Calculated properties

According to RPBE on rescaled PBEsol geometries, an isolated 0.8 nm thick (111) slab of nickel [#225] (4-layer slab) (remark: this method missed its lab check on elements' work functions) has a workfunction ϕ of 4.85 eV. At the DFT-HSE06 level, a Re dopant on a Pb site (RePb) in lead zirconate titanate 50/50 [#160] (substitutional site 3a, coordination number 9 with O ligands, mean bond length at the site 2.77 Å) (remark: this charge state isn't settled) shows a nearest-neighbour Re–O distance, charge state -1 of 2.02 angstrom, a distance of the Re atom from the lattice site, charge -1 of 1.52 angstrom, a nearest-neighbour Re–O distance, charge state -3 of 2.11 angstrom and a distance of the Re atom from the lattice site, charge -3 of 1.56 angstrom. At the ωB97M-V//r2SCAN+rVV10 with a CCSD(T) cluster correction level, the reaction CH3(g) + H* → CH4(g) (abstraction by a radical) at a surface C atom on H-covered diamond(110) (1.07 nm² cell) (remark: r2SCAN+rVV10 missed its lab check on barriers) shows an Ea from the adsorbed state of 0.57 eV, a saddle-point energy relative to the separated reactants of 0.42 eV, a ΔE‡_rev (adsorbed products) of 0.94 eV and a ΔE‡_overall, largest rise from any state to a subsequent one, desorption step included of 0.57 eV. At the r2SCAN molecular dynamics level, the Sb recoil in gallium(III) antimonide [#216] (individual trajectory, 144-atom cell, T = 0 K, struck atom bound to 4 Ga atoms and given 14.3 eV of kinetic energy, directed about 3° from [111] and 68° from the direction of a bonding partner, Ga atom 4.5 Å forward along the recoil axis at a lateral offset of 2.3 Å) shows a number of Ga lattice sites left unoccupied of 1, a number of Sb lattice sites left unoccupied of 0.00, a final N_int + N_off-site + N_antisite of 2, a number of replacement atoms (excluding antisites) of 0.00 and a final PKA displacement of 5.2 angstrom. At the DFT-PBEsol level, C diffusion along the Σ13 (510)[001] symmetric tilt grain boundary in bcc Mo (remark: the same calculation in r2SCAN missed its lab check) shows a C interstitial migration barrier along [001] of 1.64 eV and a C interstitial migration barrier along [1-50] of 3.08 eV. According to ωB97M-V//r2SCAN+rVV10, the reaction O-Ta(NMe2)4* + H2O → O-Ta(NMe2)3(OH)* + HNMe2 (co-reactant's ligand exchange; following O-H* + Ta(NMe2)5 → O-Ta(NMe2)4* + HNMe2; the grafted Ta is bonded to one O of the surface) on hydroxylated hexagonal La₂O₃(0001) surface with 10.0 OH/nm² (cell cross-section 1.20 nm² parallel to the surface) (remark: r2SCAN+rVV10 missed its lab check on barriers; a higher saddle may lie on the way; the barrier may be largely the molecule's release from another site) has an Ea from the adsorbed state of 0.83 eV, a saddle-point energy relative to the separated reactants of 0.05 eV and a ΔE‡_rev (adsorbed products) of 1.02 eV. According to DFT-r2SCAN, a Ga atom (bonded to 5 O; 3.87 Å from the defect) at an O vacancy holding one H (charge -1; as H on metal; the missing O was bonded to 3 In; nearest metals In at 1.7 Å, In at 1.8 Å, In at 2.2 Å, Zn at 3.1 Å and In at 3.2 Å) in glassy InGaZnO₄ (remark: not checked against measurements; a learned potential made the glass; it may ionize in a larger cell; metals trap two of the electrons, and in HSE06 such forms are almost never as stable as charge +1; without the cell's charged background, about 0.2 eV higher per unit of positive charge; with the core hole its sign may differ) has a ΔEB(Ga 1s, initial state) with respect to the pristine-film Ga average of 0.04 eV and a Ga 1s binding energy shift in the initial-state approximation, relative to the same atom without the defect of 0.04 eV. According to DFT-PBEsol, the band of the symmetric C-H stretch of CH3 bonded to Al (one mode per cell) at the reacting site before the step Cl* + AlMe2* → AlMe2Cl (earlier: AlMe2Cl monomer dissociates at its bond to Cl) on bare Ir(111) (1.0 nm² cell) (remark: not checked against measurements) has an absolute IR intensity A per cell (E-field perpendicular to the surface) of 1.8 km/mol.